crystal & space group & system & functional & remark & specific surface energy [J/m²] \\
\hline
MnCo$_5$Ga$_4$ & P4/mmm & (110) surface plane, thickness t = 6.0 Å & HSE06 & doubtful: it includes the strain energy of another functional's geometry & 1.06 \\
NaSnF$_2$Cl & P2$_1$/m & (001) surface plane, thickness t = 7.7 Å & vdW-DF3-opt2 & doubtful: it includes the strain energy of another functional's geometry & 0.22 \\
FeCo$_3$Pd$_2$ & P-3m1 & (10-10) surface plane, thickness t = 6.8 Å & PBEsol & - & 2.15 \\
Ta$_3$Mo$_4$ & R-3m & (10-11) surface plane, thickness t = 11.4 Å & r2SCAN+SOC & doubtful: it includes the strain energy of another functional's geometry & 3.40 \\
Sr$_3$ZnIn & Cmcm & (001) surface plane, thickness t = 8.5 Å & r²SCAN & doubtful: it includes the strain energy of another functional's geometry & 0.54 \\
Pt$_5$NiGeSi$_2$ & I-4m2 & (100) surface plane, thickness t = 5.8 Å & vdW-DF2 & doubtful: it includes the strain energy of another functional's geometry & 0.96 \\
Ta$_2$WMoC$_4$ & P3m1 & (11-20) surface plane, thickness t = 7.4 Å & optB88-vdW & doubtful: it includes the strain energy of another functional's geometry & 3.30 \\
Mn$_2$Fe$_4$Ni & R-3m & (0001) surface plane, thickness t = 13.9 Å & r²SCAN & doubtful & -1.02 \\
roterbärite (CuPdBiSe$_3$) & - & (001) surface plane, thickness t = 13.3 Å & rMS-RPBEl & doubtful: it includes the strain energy of another functional's geometry & 0.10 \\
Ca$_3$Rh & Pnma & (100) surface plane, thickness t = 7.6 Å & PBEsol & - & 0.60 \\
RhCoP & P4/nmm & (100) surface plane, thickness t = 19.2 Å & r2SCAN+rVV10 & - & 2.52 \\
Zn5STe4 & Imm2 & (100) surface, 8.4 Å film & PBEsol & - & 0.32 \\